Simulation summary

With DFT-r2SCAN, we obtain for K2Li3LuO4 (P-1, triclinic) a volume of 13.7 Å³ per atom.

With DFT-r2SCAN, we obtain for Ti2SbS (P63/mmc, hexagonal) a resistivity at 300 K of 32.6 μΩ cm.